Simulation summary

| Crystal | Symmetry | System | Method | Remark | Relaxation energy (charge -2, from the geometry of charge -3) [eV] | Huang Rhys factor (charge -2, from the geometry of charge -3) | Effective phonon energy (charge -2, along the -2/-3 configuration coordinate) [meV] | Relaxation energy (charge -3, from the geometry of charge -2) [eV] | Huang Rhys factor (charge -3, from the geometry of charge -2) | Effective phonon energy (charge -3, along the -2/-3 configuration coordinate) [meV] |
|---|---|---|---|---|---|---|---|---|---|---|
| β-trisilicon tetranitride | P63/m, hexagonal | As at the Si position (As_{Si}), net spin 1 μB at charge -2 and 0 μB at charge -3 | HSE06 hybrid DFT | it has rearranged away from the named sites; one charge is never the lowest (negative U); such values missed their lab check | 1.19 | 30 | 35 | 1.13 | 29 | 34 |